Crystal, Symmetry, Case, Theory, Drop in kink creation energy on geometry optimisation [meV], "Number of missing neighbors within 3.03 Å per kink, in excess of those of the straight step"
copper (Cu), Fm-3m, "A-step kink (close-packed edge, square microfacet) on (111) terraces, calculated on vicinal (15 13 23) with 8.3 Å wide terraces and a kink–kink distance of 11.4 Å, no reconstruction", PBEsol, 7, 1